DFT results

[r2SCAN] a-InGaZnO₄ cooled at a rate of 3 × 10¹² K/s, Zn atom (bonded to 4 O at 1.92 to 2.39 Å), undefected host, quenched structure no. 1 (remark: such values missed their lab check; a learned potential made the glass): C_Q (e²qQ/h) of ⁶⁷Zn = 36.7 MHz, EFG asymmetry parameter η = 0.47
[LAK on r²SCAN geometries] amorphous gallium-zinc oxide (1:2 Ga:Zn), Zn atom (bonded to 4 O at 1.89 to 2.16 Å), undefected host, quenched structure no. 1 (remark: such values missed their lab check; a learned potential made the glass): C_Q (e²qQ/h) of ⁶⁷Zn = -16.9 MHz
[r2SCAN] amorphous InGaZnO_x (In/Ga/Zn molar ratio 4/2/3), Zn atom (bonded to 4 O; 3.86 Å from the defect) at an O vacancy holding one H (charge +1; as H on metal; the missing O was bonded to 3 In and 1 Zn; nearest metals In at 1.9 Å, Zn at 2.0 Å, In at 2.5 Å, In at 3.1 Å and Zn at 3.5 Å) (remark: such values missed their lab check; a learned potential made the glass): C_Q (e²qQ/h) of ⁶⁷Zn = 34.6 MHz, EFG asymmetry parameter η = 0.46
[r2SCAN] amorphous indium-zinc oxide (1:3 In:Zn), Zn atom (bonded to 4 O; 3.02 Å from the defect) at an O vacancy (charge 0; the missing O was bonded to 1 In and 3 Zn; nearest metals Zn at 1.7 Å, In at 1.9 Å, Zn at 1.9 Å, Zn at 2.2 Å and Zn at 3.0 Å) (remark: such values missed their lab check; a learned potential made the glass; it may ionize in a larger cell): C_Q (e²qQ/h) of ⁶⁷Zn = 21.5 MHz, EFG asymmetry parameter η = 0.14
[r2SCAN] amorphous InGaZnO_x (In/Ga/Zn molar ratio 3/1/2), Zn atom (bonded to 4 O; 3.01 Å from the defect) at an O vacancy holding one H (charge -1; as H on metal; the missing O was bonded to 3 In and 1 Zn; nearest metals Zn at 1.7 Å, In at 2.1 Å, In at 2.4 Å, In at 2.5 Å and In at 3.5 Å) (remark: such values missed their lab check; a learned potential made the glass; it may ionize in a larger cell; metals trap two of the electrons, and in HSE06 such forms are almost never as stable as charge +1): C_Q (e²qQ/h) of ⁶⁷Zn = -17.4 MHz, EFG asymmetry parameter η = 0.78
[r2SCAN] amorphous In-Zn oxide (In:Zn = 1:5), Zn atom (bonded to 4 O; 2.98 Å from the defect) at interstitial H (charge +1; as a hydroxyl; nearest metals Zn at 2.4 Å, Zn at 2.5 Å, Zn at 2.6 Å, Zn at 2.6 Å and Zn at 2.7 Å) (remark: such values missed their lab check; a learned potential made the glass; includes a lasting rearrangement of the glass): C_Q (e²qQ/h) of ⁶⁷Zn = -14.1 MHz, EFG asymmetry parameter η = 0.30
[r2SCAN] amorphous InGaZnO_x (In/Ga/Zn molar ratio 5/1/6), Zn atom (bonded to 4 O; 3.50 Å from the defect) at an O vacancy holding one H (charge +1; as H on metal; the missing O was bonded to 1 In, 1 Ga and 2 Zn; nearest metals Zn at 1.9 Å, In at 2.0 Å, Ga at 2.9 Å, Zn at 3.5 Å and Zn at 3.6 Å) (remark: such values missed their lab check; a learned potential made the glass; includes a lasting rearrangement of the glass): C_Q (e²qQ/h) of ⁶⁷Zn = 25.9 MHz, EFG asymmetry parameter η = 0.35
[LAK on r²SCAN geometries] amorphous InGaZnO_x (In/Ga/Zn molar ratio 3/1/1), Zn atom (neighbours O at 1.91, 1.94 and 2.01 Å; H at 1.70 Å; nearest metal Zn at 2.97 Å; 1.7 Å from the defect) at interstitial H (charge -1; as H on metal; nearest metals Zn at 1.7 Å, In at 1.9 Å, Zn at 2.3 Å, In at 2.7 Å and In at 3.3 Å) (remark: such values missed their lab check; a learned potential made the glass; usually not the lowest form at this charge; includes a lasting rearrangement of the glass): C_Q (e²qQ/h) of ⁶⁷Zn = -20.9 MHz, EFG asymmetry parameter η = 0.84
[LAK on r²SCAN geometries] amorphous indium-zinc oxide (1:1 In:Zn), Zn atom (bonded to 4 O; 3.92 Å from the defect) at an O vacancy holding one H (charge +1; as H on metal; the missing O was bonded to 2 In and 1 Zn; nearest metals In at 2.0 Å, Zn at 2.1 Å, In at 2.2 Å, In at 3.1 Å and Zn at 3.7 Å) (remark: such values missed their lab check; a learned potential made the glass): C_Q (e²qQ/h) of ⁶⁷Zn = 28.7 MHz
[r²SCAN with semicore states] amorphous InGaZnO_x (In/Ga/Zn molar ratio 2/1/2), Zn atom (bonded to 4 O at 1.93 to 1.97 Å), undefected host, quenched structure no. 3 (remark: such values missed their lab check; a learned potential made the glass): C_Q (e²qQ/h) of ⁶⁷Zn = 17.9 MHz
[HSE06 on r²SCAN geometries] amorphous InGaZnO_x (In/Ga/Zn molar ratio 1/1/2), Zn atom (bonded to 4 O; 2.50 Å from the defect) at interstitial H (charge +1; as a hydroxyl; nearest metals Zn at 2.5 Å, Zn at 2.6 Å, In at 2.7 Å, In at 2.8 Å and Ga at 2.9 Å) (remark: such values missed their lab check; a learned potential made the glass; includes a lasting rearrangement of the glass): C_Q (e²qQ/h) of ⁶⁷Zn = -21.9 MHz
[HSE06 on r²SCAN geometries] amorphous gallium-zinc oxide (1:5 Ga:Zn), Zn atom (bonded to 4 O at 1.96 to 2.00 Å), undefected host, quenched structure no. 1 (remark: such values missed their lab check; a learned potential made the glass): C_Q (e²qQ/h) of ⁶⁷Zn = 15.9 MHz
[HSE06 on r²SCAN geometries] amorphous In-Ga-Zn oxide (In:Ga:Zn = 1:1:4), Zn atom (bonded to 4 O; 3.32 Å from the defect) at an O vacancy holding two H (charge +2; as one H on metal and a hydroxyl; the missing O was bonded to 4 Zn; nearest metals Zn at 2.0 Å, Zn at 2.3 Å, Zn at 2.3 Å, Zn at 2.3 Å and Zn at 3.5 Å) (remark: such values missed their lab check; a learned potential made the glass): C_Q (e²qQ/h) of ⁶⁷Zn = 34.3 MHz
[r2SCAN] amorphous InGaZnO_x (In/Ga/Zn molar ratio 2/3/1), Zn atom (bonded to 5 O; 3.48 Å from the defect) at interstitial H (charge +1; as a hydroxyl; nearest metals Ga at 2.4 Å, Ga at 2.5 Å, Ga at 2.8 Å, Ga at 2.8 Å and In at 3.2 Å) (remark: such values missed their lab check; a learned potential made the glass): C_Q (e²qQ/h) of ⁶⁷Zn = 25.0 MHz, EFG asymmetry parameter η = 0.60
[r2SCAN] amorphous InGaZnO_x (In/Ga/Zn molar ratio 1/3/6), Zn atom (bonded to 5 O at 1.90 to 2.48 Å), undefected host, quenched structure no. 1 (remark: such values missed their lab check; a learned potential made the glass; the sign means little, as η is near 1): C_Q (e²qQ/h) of ⁶⁷Zn = -14.0 MHz, EFG asymmetry parameter η = 1
[HSE06 on r²SCAN geometries] amorphous indium-zinc oxide (1:2 In:Zn), Zn atom (bonded to 4 O; 3.96 Å from the defect) at an O vacancy holding two H (charge +2; as one H on metal and a hydroxyl; the missing O was bonded to 2 In and 2 Zn; nearest metals Zn at 2.0 Å, In at 2.1 Å, In at 2.6 Å, Zn at 3.0 Å and Zn at 3.0 Å) (remark: such values missed their lab check; a learned potential made the glass): C_Q (e²qQ/h) of ⁶⁷Zn = 20.7 MHz
[r2SCAN] amorphous gallium-zinc oxide (1:1 Ga:Zn), Zn atom (bonded to 4 O; 3.61 Å from the defect) at interstitial H (charge -1; as a hydroxyl; nearest metals Zn at 2.3 Å, Ga at 2.3 Å, Ga at 2.5 Å, Ga at 3.2 Å and Zn at 3.3 Å) (remark: such values missed their lab check; a learned potential made the glass; it may ionize in a larger cell; metals trap two of the electrons, and in HSE06 such forms are almost never as stable as charge +1; includes a lasting rearrangement of the glass; the sign means little, as η is near 1): C_Q (e²qQ/h) of ⁶⁷Zn = -39.1 MHz, EFG asymmetry parameter η = 0.94